First-principles data

[transition-state theory on optB88-vdW//r2SCAN+rVV10] a-SiO2 with 4.1 F/nm², reaction MoCl5 → MoCl4* + Cl* (opening one of the surface's Si-O bonds), surface cell area 1.45 nm², p = 10 Pa (remark: r2SCAN+rVV10 missed its lab check on sticking probabilities; one patch of a glass that a learned potential made; the product can fall back, so it assumes a further step that takes 1 s; the slab has a lower form; with estimated vibrations): log10 of the site-normalised net rate (s⁻¹) at 150 °C, parallel reactions not considered = -8.4, log10 of the site-normalised net rate (s⁻¹) at 250 °C, parallel reactions not considered = -8.8, log10 of the site-normalised net rate (s⁻¹) at 350 °C, parallel reactions not considered = -9.7, log10 of the site-normalised net rate (s⁻¹) at 450 °C, parallel reactions not considered = -10.3